First-principles data

| Crystal | Space group | Case | Theory | Remark | Result |
|---|---|---|---|---|---|
| zinc-blende ZnSe | F4̄3m | Al_Zn defect, charge +1, atom: Zn with 4 Se at 2.44 to 2.51 Å, 4.0 Å from the defect | HSE06 ΔSCF on r2SCAN geometries | such values missed their lab check, which had only other elements | core-level Zn 2p binding-energy shift (relative to the perfect crystal) 0.41 eV |
| amorphous In-Zn oxide (In:Zn = 1:2) | - | Zn atom (with a share of the trapped electrons; neighbours O at 1.94, 1.97 and 2.07 Å; nearest metal Zn at 2.51 Å; 1.54 Å from the defect) at an O vacancy (charge 0; the missing O was bonded to 2 In and 2 Zn; nearest metals Zn at 1.5 Å, Zn at 1.6 Å, In at 2.3 Å, In at 2.6 Å and Zn at 2.9 Å) | HSE06 ΔSCF on r2SCAN geometries | not checked against measurements; a learned potential made the glass | core-level Zn 2p binding-energy shift (relative to its element's mean in the defect-free film) 0.21 eV |